Computed values

non-crystalline ZrO$_2$ layer over a non-crystalline Al$_2$O$_3$ underlayer, Zr atom (bonded to 6 O at 2.04 to 2.31 Å; 3.6 Å from the defect's centre; 3.6 Å into the amorphous ZrO2 from the interface) at an O vacancy (charge +2; 4.2 Å into the amorphous ZrO2 from the interface) in a stack by r2SCAN ΔSCF on HSE06 geometries (remark: atoms' shifts narrowly missed their lab check; one small model of the interface; includes a wider rearrangement of the stack; atoms move off their sites) => core-level Zr 3d binding-energy shift (relative to the mean line inside the amorphous ZrO2 without the defect) 0.36 eV
non-crystalline Hf$_{0.5}$Zr$_{0.5}$O$_2$ layer over a non-crystalline SiO$_2$ underlayer, Zr atom (bonded to 6 O at 1.96 to 2.52 Å; 1.8 Å from the defect's centre; 2.3 Å into the amorphous Hf0.5Zr0.5O2 from the interface) at an O vacancy (charge +2; 2.7 Å into the amorphous Hf0.5Zr0.5O2 from the interface) in a stack by r2SCAN ΔSCF on HSE06 geometries (remark: atoms' shifts narrowly missed their lab check; one small model of the interface; includes a wider rearrangement of the stack; atoms move off their sites) => core-level Zr 3d binding-energy shift (relative to the mean line inside the amorphous Hf0.5Zr0.5O2 without the defect) 0.48 eV
monoclinic ZrO2 (space group P21/c), Al on Zr's site next to Al on Zr's site, charge 0, atom: Zr with 6 O at 2.00 to 2.26 Å, 3.6 Å from the defect by HSE06 ΔSCF on r2SCAN geometries (remark: such values missed their lab check, which had only other elements) => core-level Zr 3d binding-energy shift (relative to the perfect crystal) 0.03 eV